[LDA] BaSnS2 in P21/c, (010) surface, 11.9 Å film: surface energy per unit area = 0.3 J m⁻²